First-principles data

Crystal; Space group; Functional; Theoretical density [g cm⁻³]; Cohesive energy per atom [eV per atom]; N(E_F) [per eV per atom]
Zr3GaB; Pm-3m, cubic; r2SCAN; 6.08; 5.66; 0.524